Simulation summary

According to DFT (r2SCAN), the (11-20) surface of In2(CN2)3 [R-3c] has a γ$_{surf}$ of 0.6 J/m².
At the DFT (r2SCAN) level, the (3 1 0) face of cubic perovskite GeO$_3$Sr shows a γ$_{surf}$ of 1.2 J/m².
At the r2SCAN+rVV10 level, the (3 0 2) face of As$_2$Pt$_2$Sr [P2$_1$/c] shows a γ$_{surf}$ of 0.9 J/m².
At the DFT (r2SCAN) level, the (10-1) surface of Sr2MgGe2N2 [P21/m] shows a γ$_{surf}$ of 0.7 J/m².
At the DFT (r2SCAN) level, the (310) surface of Fe3Co7 [C2/m] shows a γ$_{surf}$ of 2.7 J/m².
At the DFT (r2SCAN) level, the (0 0 1) face of As$_3$BaCu$_4$ [P4/mmm] shows a γ$_{surf}$ of 0.7 J/m².
According to DFT (r2SCAN), the (0 2 1) face of BGa$_7$N$_8$ [Cm] has a γ$_{surf}$ of 1.6 J/m².
At the DFT (r2SCAN) level, the (1 2 1) face of Ca$_2$O$_4$Pt [Pbam] (remark: may be polar) shows a γ$_{surf}$ of 1.6 J/m².
According to DFT (r2SCAN), the (1 0 0) face of Ag$_8$Al$_4$Na [I4/mmm] has a γ$_{surf}$ of 1.0 J/m².
According to r2SCAN+rVV10, the (0 0 1) face of InSb$_3$Se$_6$ [P2$_1$/m] has a γ$_{surf}$ of 0.2 J/m².
At the r2SCAN+rVV10 level, the (1 0 0) face of As$_3$Ba$_2$Cd$_2$ [C2/m] shows a γ$_{surf}$ of 0.7 J/m².
According to DFT (r2SCAN), the (0 1 0) face of MgO$_3$V [Cmcm] has a γ$_{surf}$ of 0.9 J/m².
According to DFT (PBEsol), the (1 1 3) face of GaNi$_6$Ti [P4/mmm] (ISPIN = 1) has a γ$_{surf}$ of 2.5 J/m².
At the DFT (r2SCAN) level, the (10$\bar{1}$1) face of BErFe$_4$ [P6/mmm] shows a γ$_{surf}$ of 2.3 J/m².
At the DFT (r2SCAN) level, the (10-12) surface of Mg2Ti3O8 [P63mc] shows a γ$_{surf}$ of 1.2 J/m².
According to DFT (r2SCAN), the (1 1 0) face of AsB$_2$P [I$\bar{4}$2d] has a γ$_{surf}$ of 1.8 J/m².
According to DFT (r2SCAN), the (1 0 0) face of KO$_3$Pa [Pm$\bar{3}$m] has a γ$_{surf}$ of 0.9 J/m².
At the DFT (r2SCAN) level, the (311) surface of Pd6Ag2P [Fm-3m] shows a γ$_{surf}$ of 1.4 J/m².
At the r2SCAN+rVV10 level, the (101) surface of Ag2Ga2SeS3 [C2] shows a γ$_{surf}$ of 0.6 J/m².
According to DFT (r2SCAN), the (0 0 1) face of N$_3$YZr$_2$ [I4/mmm] has a γ$_{surf}$ of 1.4 J/m².
According to r2SCAN+D4, the (01$\bar{1}$8) face of Ge$_2$La$_2$Se [R$\bar{3}$m] has a γ$_{surf}$ of 0.8 J/m².
According to DFT (r2SCAN), the (321) surface of tetragonal Mo5Si3 [I4/mcm] has a γ$_{surf}$ of 2.6 J/m².
According to r2SCAN+rVV10, the (1 0 1) face of Cd$_5$Se$_8$Tl$_2$ [I$\bar{4}$m2] (remark: may be polar) has a γ$_{surf}$ of 0.6 J/m².
At the DFT (r2SCAN) level, the (0 1 0) face of Ag$_2$SSe$_3$SiZn [Cm] shows a γ$_{surf}$ of 0.4 J/m².